First-principles data

polar orthorhombic (Pca21) Hf0.5Zr0.5O2 with Pr on 6.25% of the cation sites and compensating vacancies on 1.56% of the O sites, stress-free, one quasi-random Hf15Zr15Pr2O63 cell, uniform polarization reversal through the tetragonal structure | HSE06 on r2SCAN+rVV10 geometries (remark: not checked against measurements; the tetragonal structure is distorted) | activation barrier for ferroelectric switching: 49.3 meV per formula unit
cubic TaC, Co replacing Ta | PBEsol (remark: not checked against measurements) | Ω_rel: -2.4 Å^3 | site-projected magnetic moment at the solute, μ_solute: 1.4 μ_B | ΔM_tot (defective minus pristine cell): 1.8 μ_B | strain derivative of the formation energy under tensile biaxial strain in the (001) plane: 86 meV/% | strain coefficient of the formation energy for uniaxial stress along [100], tension positive: 37 meV/%